{"compound": "tetragonal Si₁₁C", "space_group": "P4̄m2, tetragonal", "system": "neutral copper interstitial defect, 48-atom cell", "method": "hybrid DFT (HSE06)", "electronic DOS in a window of about ±0.4 eV centered on the Fermi energy [states/eV per atom]": 0.096}
{"compound": "monoclinic lanthanum iron silicide (LaFeSi₂)", "space_group": "P2₁/m, monoclinic", "method": "hybrid DFT (HSE06)", "electronic DOS in a window of about ±0.4 eV centered on the Fermi energy [states/eV per atom]": 0.358}
{"compound": "tetragonal niobium sulfide (Nb₅S₂)", "space_group": "I4/mmm, tetragonal", "system": "neutral niobium monovacancy (4-fold site), 35-atom cell", "method": "GFN1-xTB (tight binding)", "electronic DOS in a window of about ±0.4 eV centered on the Fermi energy [states/eV per atom]": 1.725}
{"compound": "tetragonal intermetallic RuRhNi₂Al₄", "space_group": "P4/mmm, tetragonal", "system": "copper substitutional on ruthenium, 1 in 4", "method": "TM", "electronic DOS in a window of about ±0.4 eV centered on the Fermi energy [states/eV per atom]": 0.437}
{"compound": "Ti2TaRu6Al3", "space_group": "P-3m1", "system": "neutral Ru vacancy (next to 4 Al and 4 Ti), 36-atom cell", "method": "r2SCAN+SOC", "electronic DOS in a window of about ±0.4 eV centered on the Fermi energy [states/eV per atom]": 0.559}
{"compound": "hexagonal Mo₃C₂Si", "space_group": "P6₃/mmc, hexagonal", "system": "niobium substitutional on molybdenum (6-fold site), 1 in 24", "method": "DFT (PBEsol)", "electronic DOS in a window of about ±0.4 eV centered on the Fermi energy [states/eV per atom]": 0.653}
{"compound": "cubic intermetallic V₇Ru", "space_group": "Im3̄m, cubic", "system": "niobium substitutional on vanadium (next to 8 V), 1 in 28", "method": "DFT (PBEsol)", "electronic DOS in a window of about ±0.4 eV centered on the Fermi energy [states/eV per atom]": 1.258}
{"compound": "monoclinic intermetallic Ir₃Pt", "space_group": "C2/m, monoclinic", "system": "silver substitutional on platinum, 1 in 9", "method": "hybrid DFT (HSE06)", "electronic DOS in a window of about ±0.4 eV centered on the Fermi energy [states/eV per atom]": 0.772}
{"compound": "BaMg2AuZn", "space_group": "I4mm", "system": "neutral Ba vacancy, 25-atom cell", "method": "vdW-DF-cx", "electronic DOS in a window of about ±0.4 eV centered on the Fermi energy [states/eV per atom]": 0.628}
{"compound": "tetragonal intermetallic TiAu₂", "space_group": "I4/mmm, tetragonal", "system": "tungsten substitutional on titanium, 1 in 9", "method": "r2SCAN+D3(BJ)", "electronic DOS in a window of about ±0.4 eV centered on the Fermi energy [states/eV per atom]": 0.514, "spin polarisation near the Fermi level [%]": 38.79, "M_tot per cell [μ_B]": 4.358, "largest local spin magnetic moment μ_spin [μ_B]": 0.626}
{"compound": "monoclinic Cu₃AsS₃Se", "space_group": "Cm, monoclinic", "system": "cadmium substitutional on copper (site 1 of 2), 1 in 12", "method": "hybrid DFT (HSE06)", "electronic DOS in a window of about ±0.4 eV centered on the Fermi energy [states/eV per atom]": 0.124}
{"compound": "HfTi2V2N5", "space_group": "I4/mmm", "system": "W substituting for Hf, 1 in 5", "method": "rev-vdW-DF2", "remark": "doubtful: the cells may differ in a second way, such as a distortion that only some of them made, so their differences needn't come from the stated change", "electronic DOS in a window of about ±0.4 eV centered on the Fermi energy [states/eV per atom]": 0.465}